Compound	System	Theory	Remark	Result
SiO<sub>2</sub>/4H-SiC stack with (0001) and (000-1) interfaces	Si atom (bonded to 3 C at 1.90 to 1.95 Å and 1 Si at 2.51 Å; 1.9 Å from the defect's centre; 3.2 Å into the 4H-SiC from the interface at the Si face (0001) of 4H-SiC) at a C vacancy (charge -2; 1.3 Å into the 4H-SiC from the interface at the Si face (0001) of 4H-SiC) in a stack	r²SCAN ΔSCF on HSE06 geometries	atoms' shifts narrowly missed their lab check; one small model of the interface; the frozen core made Si's shifts 12% too large in test molecules	core-level Si 2p binding-energy shift (relative to the same atom without the defect) -1.95 eV
SiO<sub>2</sub>/Si(001) stack compressed biaxially by 1.5%	Si atom (bonded to 4 O at 1.61 to 1.62 Å; bonded to the added O; 3.4 Å into the amorphous SiO2 from the interface) at interstitial O (charge -1; spin moment 1 μB; 4.1 Å into the amorphous SiO2 from the interface) in a stack	PBEsol ΔSCF on HSE06 geometries	atoms' shifts narrowly missed their lab check; one small model of the interface; the mean of any spin-split line; includes a wider rearrangement of the stack; atoms move off their sites; a lower structure may be missing; the frozen core made Si's shifts 12% too large in test molecules; not converged with the cell's size	core-level Si 2p binding-energy shift (relative to the same atom without the defect) -0.32 eV
hafnon (hafnium(IV) silicate)	complex of the oxygen vacancy and an interstitial hydrogen atom, charge +1, atom: Si with 1 H at 1.52 Å and 3 O at 1.61 Å, 1.5 Å from the defect	PBEsol ΔSCF on r²SCAN geometries	such values missed their lab check; the H fills the vacancy; the frozen core may make Si's shifts 10 to 20% too large	core-level Si 2p binding-energy shift (relative to the perfect crystal) 0.40 eV
pseudomorphic Si0.5Ge0.5 on Si(001)	Si atom (bonded to 3 Si at 2.33 to 2.35 Å and 1 Ge at 2.39 Å; 3.2 Å from the defect's centre; 6.3 Å into the Si0.5Ge0.5 from the interface) at interstitial H (charge +1; 8.3 Å into the Si0.5Ge0.5 from the interface) in a stack	PBEsol ΔSCF on HSE06 geometries	atoms' shifts narrowly missed their lab check; one small model of the interface; the frozen core made Si's shifts 12% too large in test molecules	core-level Si 2p binding-energy shift (relative to the same atom without the defect) 0.28 eV; initial-state part of the Si 2p shift (relative to the same atom without the defect) 0.29 eV; final-state (screening) part of the Si 2p shift (relative to the same atom without the defect) -0.01 eV